First-principles data

cesium yttrium cadmium chloride (CsYCdCl₆) [P312, trigonal] / DFT-PBEsol / bulk modulus K 15 GPa
Ni4AuAl3 [P4/mmm] / PET-OMat-S (machine-learned potential) / bulk modulus K 162 GPa
intermetallic MnRh₂In₄ [P4/mmm, tetragonal] / MACE-MPA-0 (machine-learned potential) / bulk modulus K 94 GPa
intermetallic MoCo₂Ni [P4/mmm, tetragonal] / DFT-r2SCAN / bulk modulus K 274 GPa
cesium beryllium arsenide (CsBe₄As₃) [P4/mmm, tetragonal] / SevenNet-0 (machine-learned potential) / bulk modulus K 41 GPa
intermetallic Pt₇Pd [Fm3̄m, cubic] / PET-MAD-S 1.6 (machine-learned potential) / bulk modulus K 209 GPa
NbWMo4 [Cmmm] / DFT-PBEsol / bulk modulus K 272 GPa
CaI₂ (calcium iodide) [Pnma, orthorhombic] / DFT-PBEsol / bulk modulus K 12 GPa